First-principles data

gas-phase conversion of AlH(CH3)2 to AlH2(CH3) via protonolysis by H2 with release of CH4 by ωB97X-D3(BJ) => d(Al-C) for the reacting bond of reactant 1 1.95 Å, Mayer bond order of the reacting Al-C bond in the first reactant 1.06, first reactant's Hirshfeld charge on aluminum 0.55 e, d(H–H) of the reacting bond in the second reactant 0.76 Å, Mayer bond order of the reacting H–H bond in the second reactant 1.00